hexagonal NbN(10-10)/Ga2AsP(100) [zincblende (110)] stack by r2SCAN+rVV10 (remark: this method failed a lab check: work of separation) → work of separation (WoS) 0.511 J m⁻²
Pm-3m NiAl(110) on Fd-3m LiGa(110) by r2SCAN+rVV10 → work of separation (WoS) 2.02 J m⁻², closest atomic contact across the interface 2.43 Å, Φ(NiAl) − Φ(LiGa) 0.834 eV
WTe2(001)/LaSb5O12(10-11) stack by r2SCAN+rVV10 (remark: this method failed a lab check: work of separation) → work of separation (WoS) 0.349 J m⁻²
VB(001)/tetragonal ZrO2(100) stack, lattice match 2 by r2SCAN+rVV10 (remark: this method failed a lab check: work of separation) → work of separation (WoS) 1.99 J m⁻²
Co2MnSn(110)/Ti3AlC(110) stack, lattice match 2 by r2SCAN+rVV10 → work of separation (WoS) 4.20 J m⁻², closest atomic contact across the interface 2.39 Å
ZnCr2O4(100)/NaYS2(10-14) stack by r2SCAN+rVV10 → work of separation (WoS) 1.31 J m⁻², closest atomic contact across the interface 2.15 Å, interface dipole potential 1.04 eV
Ag(001) in contact with SrF2(111) (fluorite type) by r2SCAN+rVV10 (remark: this method failed a lab check: a work of adhesion's change between two substrates) → interfacial cleavage energy 0.430 J m⁻², work of adhesion Wad (at most 2γ_metal) 0.431 J m⁻², Young contact angle θY 132 deg
TaSb2(10-1)/NbSb2(10-1) stack, lattice match 3 by r2SCAN+rVV10 → work of separation (WoS) 2.25 J m⁻², closest atomic contact across the interface 2.90 Å, Φ(TaSb2) − Φ(NbSb2) 0.0140 eV